Ta-Pt compound TaPt3 (space group Pmmn, No. 59), (011) face; r²SCAN; work function: 5.26 eV
iron boride (Fe5B6) (space group Cmmm, No. 65), (101) face; r²SCAN; work function: 5.05 eV